DFT-PBEsol predicts that a (110)-oriented film of NbRuRhAl (ca. 8 Å thick, outermost aluminum exchanged for copper) has a work function of 4.61 eV.
hybrid DFT (HSE06) gives the (111) facet of cubic RhPt3 (Pm-3m) (4.5 Å thick film) a work function of 5.60 eV.
DFT (LDA) gives the (110) surface of Ti2CoGa (P4/mmm) (9.8 Å film) a work function of 4.36 eV.
r2SCAN+rVV10 predicts that the (110) facet of tetragonal RhNi3Al4 (P4/mmm) (10.2 Å thick film) has a work function of 4.91 eV.
hybrid DFT (HSE06) gives the (11-20) facet of trigonal Ru2RhCo3 (P3m1) (7.9 Å thick film) (remark: doubtful) a work function of 4.31 eV.
r2SCAN+SOC gives the (10-10) facet of hexagonal Ba2Au6Ge3 (P-62m) (13.6 Å thick film) a work function of 3.14 eV.
r2SCAN+SOC gives the (10-10) facet of hexagonal Hf6ZnSn2 (P-62m) (13.2 Å thick film) a work function of 4.07 eV.
HSE12s gives the (11-20) facet of rhombohedral Fe2PtNi (R-3m) (6.5 Å thick film) a work function of 4.06 eV.
HSE12s+SOC predicts that the (010) facet of monoclinic Ca3PdCu (P21/m) (8.3 Å thick film) has a work function of 2.95 eV.
WC predicts that the (001) facet of MnP-type RhGe (12.9 Å thick film) has a work function of 4.55 eV.
DFT (LDA) gives the (10-10) facet of hexagonal MgAu2Ga (P63/mmc) (11.4 Å thick film) a work function of 4.25 eV.
r2SCAN+SOC predicts that the (0001) surface of ScPt2Zn2Ga2 (R-3m) (13.8 Å film) has a work function of 4.07 eV.